Computed values

| formula | space group | system | method | remark | isotropic ¹⁴N hyperfine coupling a [MHz] | axial ¹⁴N hyperfine coupling b (A∥ = a + 2b) [MHz] | quadrupole coupling eQVzz/h of ¹⁴N [MHz] | net spin on the atom (in its Voronoi cell) [electrons] |
|---|---|---|---|---|---|---|---|---|
| wurtzite AlN | P63mc | Hf on Al's site next to S on N's site, charge 0, spin 1, about C3v symmetry, nucleus: N with 3 Al at 1.84 to 1.86 Å and 1 Hf at 2.10 Å, 2.1 Å from the atom with the most spin, mean of 3 alike | DD-PBE0 on HSE06 geometries | - | -1.34 | 1.15 | -0.97 | 0.067 |
| BN | F-43m | Mg on B's site next to Mg on B's site, charge 0, spin 1, about C2v symmetry, nucleus: N with 4 B at 1.53 to 1.58 Å, 4.83 Å from the atom with the most spin, mean of 2 alike | PBEsol on HSE06 geometries | probably depends on the cell's size; a mean over unlike nuclei or directions | 1.37 | 1.40 | 0.34 | 0.047 |